[rev-vdW-DF2] MgZn6Se5Te2 [R3m] (remark: doubtful: it includes the strain energy of another functional's geometry): E_form = -0.64 eV per atom
[RPA@r2SCAN] TaPd [P4/nmm]: E_form = -0.39 eV per atom
[MACE-MPA-0 (machine-learned potential)] Y2In2GaN5 [R-3m]: E_form = -0.55 eV per atom
[MS1] HfNb2C3 [P-3m1]: E_form = -0.50 eV per atom
[RPA@r2SCAN] BaPt4In [F-43m]: E_form = -0.59 eV per atom
[PET-MAD-S 1.6 (machine-learned potential)] InScGaY2N5 [Cm]: E_form = -1.14 eV per atom
[WC] Zr3Rh [Pm-3n] (remark: doubtful: it includes the strain energy of another functional's geometry): E_form = -0.35 eV per atom
[LDA] SnBiTe3 [R-3]: E_form = -0.14 eV per atom
[r2SCAN] FeCo5Al3Si3 [Imm2] (remark: doubtful): E_form = -0.49 eV per atom
[r2SCAN] LaY5Sc2O12 [P1]: E_form = -3.85 eV per atom
[r2SCAN] CoB [Cmcm]: E_form = -0.28 eV per atom
[LDA] BaMg4Ga2Pb [P4/mmm]: E_form = -0.29 eV per atom
[r2SCAN] CdSnAsSb [R3m]: E_form = -0.13 eV per atom
[TM] W3Ge4 [I4/mmm]: E_form = -0.10 eV per atom
[vdW-DF2] WCu3 [P63/mmc] (remark: doubtful: it includes the strain energy of another functional's geometry): E_form = 0.52 eV per atom
[PET-MAD-S 1.6+D3(BJ) (machine-learned potential)] LiRhS2 [P-3m1]: E_form = -1.07 eV per atom
[r2SCAN] KLi2Bi [Pmmn]: E_form = -0.61 eV per atom
[HSE06] ZnLaCoAl2 [P4/mmm] (remark: doubtful: it includes the strain energy of another functional's geometry): E_form = -0.35 eV per atom
[PBEsol] GaAl2B2N5 [Cm]: E_form = -0.98 eV per atom
[rev-vdW-DF2] Pt2Pd2Te6SeS [Cm]: E_form = -0.29 eV per atom
[PET-OMat-S (machine-learned potential)] Sn5GeSi3C3 [P31m]: E_form = 0.70 eV per atom
[HSE06] NbRh2Zn [P4/mmm]: E_form = -0.59 eV per atom
[r2SCAN] MgGeN2 [Cm]: E_form = -0.63 eV per atom
[rVV10] YHSe2 [P21/m]: E_form = -1.15 eV per atom